DFT results

bare α-Al2O3(0001), surface Al atom (bonded to 3 O, and to C of the adsorbate; 0.4 Å above the adsorbate-free surface's top heavy atom; one of 3 alike) beside intact adsorbed AlMe3, coverage 0.73 per nm²
functional: r2SCAN ΔSCF on r2SCAN+rVV10 geometries
remark: its lab check passed, but had no case like this; at best metastable, as a reacted form is lower
core-level Al 2p3/2 binding-energy shift (relative to the substrate's own line): 0.22 eV
initial-state part of the Al 2p3/2 shift (relative to the substrate's own line): -0.03 eV
final-state (screening) part of the Al 2p3/2 shift (relative to the substrate's own line): 0.25 eV